Computed values

r2SCAN-D4//ωB97X-D3(BJ) run on the gas-phase dissociative electron attachment e⁻ + Si(NMe2)3(OMe) → Si(NMe2)3 + OCH3⁻ (remark: not checked against measurements) finished: thermochemical threshold energy at 0 K = 3.41 eV
r2SCAN + a Boltzmann size-effect model run on YCu2Si2 [#139], monocrystalline with (110) top facet, current flow along [1-10], zero surface specularity (remark: not checked against measurements; its bulk resistivity comes from a calculation that missed its lab check) finished: square-wire resistivity at 295 K (5 nm wide) = 34.3 μΩ cm, square-wire resistivity at 295 K (10 nm wide) = 22.2 μΩ cm, square-wire resistivity at 295 K (20 nm wide) = 16.0 μΩ cm